Calculated properties

formula, symmetry, method, result
PdMnTeO6, P-31c, r2SCAN+U, hole eff. mass (ab plane) 5.8 m_e; hole effective mass along the c axis 3.1 m_e
AlSiTe3, P-31m, r2SCAN+rVV10, hole eff. mass (ab plane) 0.42 m_e; hole effective mass along the c axis 1.4 m_e
Na2AmO5B, Cmcm, r2SCAN, mh* (∥ b) 2.4 m_e; hole effective mass along a 9.1 m_e
C8H4N2S2, P2_1/c, r2SCAN+rVV10, mh* (2° from a) 1.1 m_e; effective mass of holes at 2° to the ab-plane normal 12 m_e; mh* (∥ b) 19 m_e